DFT results

Calculations on LiNbCl6 (R-3) with DFT-PBEsol yield a C$_{33}$ of 37.08 GPa, a C$_{44}$ of 11.32 GPa, a v$_{t}$ (polycrystal) of 1.937 km/s and a hole effective mass m$_{h}$* harmonically averaged over directions of 1.506 m₀.